Computed values

| crystal | symmetry | case | theory | remark | result |
|---|---|---|---|---|---|
| amorphous Si4O5N2 | - | reaction Si-O + NH3 → Si-NH2 + H-O of one molecule with one Si-O bond, at one 1.62 Å bond picked as typical, with the attacked Si bonded to 3 O and 1 N, and the leaving O to 2 Si at an angle of 124° to the bond | r2SCAN+rVV10 | barely checked against measurements; a learned potential made the glass; probably about 0.2 eV too low, to judge by coupled cluster on molecules; the attacked bond doesn't fully break | E(TS) − E(free molecule) − E(empty glass) 2.22 eV; activation energy relative to the molecule's lowest-energy state next to the bond 2.50 eV |
| bare W(110) | - | tetrakis(dimethylamido)molybdenum adsorbed on a full inhibitor layer of (dimethylamino)trimethylsilane (bound by SiMe3(NMe2) → SiC5H14N* + ½ H2; 2.0 per nm²), less one molecule per cell,, 1.48 nm² cell | optB88-vdW//r2SCAN+rVV10 | not checked against measurements | E_ads of the molecule (negative = bound) -2.70 eV |
| amorphous phase of InGaZnO4 (270 K/ps quench) | - | O atom (bonded to 2 In and 1 Ga; 3.87 Å from the defect) at an O vacancy holding one H (charge -1; as H on metal; the missing O was bonded to 2 In, 1 Ga and 1 Zn; nearest metals In at 1.9 Å, Ga at 1.9 Å, Zn at 2.0 Å, In at 2.7 Å and Ga at 3.6 Å) | DFT-r2SCAN | such values missed their lab check; a learned potential made the glass; it may ionize in a larger cell; metals trap two of the electrons, and in HSE06 such forms are almost never as stable as charge +1 | ¹⁷O quadrupolar coupling constant C_Q 4.01 MHz; asymmetry parameter η of the electric field gradient tensor 0.57 |
| SiI4 adsorbed on a bare TiN(100) slab | - | coverage 0.86 per nm², reacted: split into SiI3 (on Ti) and I (on Ti), 1 I-Si bond opened | vdW-DF2 | the same calculation in r2SCAN+rVV10 missed its lab check; other products may be lower | energy change on reactive adsorption of the gas-phase molecule (negative if exothermic) -3.17 eV |
| monoclinic ordered In0.125Al0.875N | Cm, No. 8 | zirconium-on-aluminum substitution, alloy with ordered site occupancy, 4b crystallographic site with 4 adjacent nitrogen atoms, 1.90 Å away on average | DFT-HSE06 | less sure for a partly filled d or f shell; the host's gap may be too narrow; this method missed its lab check | (0/+) defect level above the top of the valence band 4.23 eV; (0/+) defect level below the bottom of the conduction band 0.32 eV |
| amorphous Al2O3 between TaN(001) electrodes with 4.8 more O per nm² | - | Al atom (bonded to 4 O at 1.74 to 1.82 Å; 3.0 Å into the amorphous Al2O3 from the electrode's outer plane) in a stack | DFT-r2SCAN | one small model of the interface; the stack has a lower, rebuilt form | ground-state Bader charge of Al 2.58 e; electron gain on the core-hole atom in bands within about 1 eV of the Fermi level 0.00 |
| hydroxylated monoclinic HfO2(-111), with 2.3 terminal OH and 2.3 bridging OH per nm², after replacing 3.1 OH per nm² by Cl | - | reaction OH(surface) + 1/2 Cl2(g) → Cl(surface) + 1/2 O2(g) + 1/2 H2(g), 1.31 nm² cell | RPBE//r2SCAN+rVV10 | not checked against measurements | ΔEr averaged over coverage from 0 to this value 1.19 eV |
| bare Ru(0001) surface | - | reaction HfCp(OMe)3 → C8H13HfO3* + H* (by C-H scission; HfCp(OMe)3 = (cyclopentadienyl)trimethoxohafnium) at a full inhibitor layer of aniline (bound by aniline → C6H6N* + ½ H2; 1.9 per nm²), less one molecule per cell,, 1.57 nm² of surface per supercell | r2SCAN+rVV10 | - | d(C–H) of the reacting pair at the TS 1.32 angstrom; d(H–Ru) of the reacting pair at the TS 1.69 angstrom; d(C–Ru) of the reacting pair at the TS 2.14 angstrom |
| amorphous In-Zn oxide (In:Zn = 5:1) | - | In atom (neighbours O at 2.10, 2.15, 2.18 and 2.19 Å; nearest metal In at 3.15 Å; 2.02 Å from the defect) with the most spin in its sphere at an O vacancy (charge +1; the missing O was bonded to 3 In; nearest metals In at 2.0 Å, In at 2.0 Å, In at 2.3 Å, Zn at 3.4 Å and Zn at 3.5 Å) | DFT-r2SCAN | not checked against measurements; a learned potential made the glass; it may ionize in a larger cell; this method's Ga and In couplings were 30 to 70% too small in two measured radicals; the isotropic part lacks core polarization; this form is never the stable one in HSE06 | a_iso(¹¹⁵In) 2718 MHz; ¹¹⁵In HFCC (smallest-magnitude principal component) 2660 MHz; A_mid(¹¹⁵In) (hyperfine principal value of intermediate magnitude) 2663 MHz; ¹¹⁵In HFCC (largest-magnitude principal component) 2829 MHz |
| bare Mo(110) versus amorphous SiO2 with 4.1 OH per nm² | - | initial uptake of Mo(C6H6)2 after the inhibitor acetylacetone (enol) (100 Pa; a layer with a one-molecule gap in each cell wherever it stays), precursor at 10 Pa | transition-state theory on r2SCAN+rVV10 (no better than guessing on published processes) | this method missed its lab check on sticking probabilities; first steps on ideal surfaces, not a film's selectivity; one patch of a glass that a learned potential made; the limits are for a further step that takes 1 s or no time; the slab has a lower form; this approach missed its lab check on selectivity; uptake on Mo(110) is rough; uptake on SiO2 may be too low | log10 uptake-rate ratio, Mo(110) over SiO2, at 150 °C (lower bound) -16.7; log10 uptake-rate ratio, Mo(110) over SiO2, at 250 °C (lower bound) -13.5; log10 uptake-rate ratio, Mo(110) over SiO2, at 350 °C (lower bound) -11.4; upper estimate of log10 of the uptake rate on Mo(110) relative to SiO2 at 150 °C -13.7; upper estimate of log10 of the uptake rate on Mo(110) relative to SiO2 at 250 °C -8.6; upper estimate of log10 of the uptake rate on Mo(110) relative to SiO2 at 350 °C -5.0 |
| gaseous N2F2 | - | name: difluorodiazene | ωB97X-D3(BJ) | - | Hirshfeld charge on each F atom -0.04 e; Hirshfeld charge on each N atom 0.04 e |
| tetragonal (P42/nmc) HfO2 with Zn on 9.38% of the cation sites and compensating vacancies on 4.69% of the O sites | - | stress-free, one quasi-random Hf29Zn3O61 cell | HSE06 on r2SCAN+rVV10 geometries | the same calculation in r2SCAN+rVV10 missed its lab check; the tetragonal cell is distorted, and is tetragonal only on average | relative energy (polar Pca2_1 phase = 0) -33.4 meV per formula unit |
| hydroxylated α-cristobalite SiO2(101) with 4.9 single silanols per nm² | - | reaction O-SiMe3* + OH → O-SiMe2(CH2)* + H2O (hydrogen abstraction by a radical; following O-H* + SiMe3(NMe2) → O-SiMe3* + HNMe2; the grafted Si is bonded to one O of the surface), slab model with a 1.63 nm² lateral cell | RPBE//r2SCAN+rVV10 | not checked against measurements | reaction energy from separated reactants to separated products -0.82 eV; reaction energy ΔE, separated reactants → adsorbed products (before desorption) -0.82 eV; energy of desorption of the gaseous product 0.00 eV |
| an extra Rh atom in hydrogenated amorphous silicon nitride (SiN:H) with 20% H | - | mean over cells' lowest sites | DD-PBE0 on r2SCAN geometries | not checked against measurements; the glass is a bond-switching model; the guest binds to a flaw of the glass in some cells | (2+/3+) defect level above the top of the valence band 0.47 eV; (+/2+) defect level above the top of the valence band 1.31 eV |
| amorphous Ga-Zn oxide (Ga:Zn = 5:1) | - | Ga atom (neighbours O at 1.88, 1.89, 1.89 and 1.89 Å; nearest metal Ga at 2.99 Å; 1.97 Å from the defect) at an O vacancy (charge +1; the missing O was bonded to 3 Ga; nearest metals Ga at 1.8 Å, Ga at 2.0 Å, Ga at 2.3 Å, Ga at 3.2 Å and Ga at 3.7 Å) | HSE06 on r2SCAN geometries | a learned potential made the glass; this form is never the stable one in HSE06 | s contribution to the local spin moment in the PAW sphere 0.013 electrons; p-orbital spin population in the atom's PAW sphere 0.014 electrons; d contribution to the atomic spin moment inside the PAW sphere 0.007 electrons |
| CaPt2 | P63/mmc | - | DFT-r2SCAN | - | cell length a 5.397 angstrom; unit-cell parameter c 8.918 angstrom |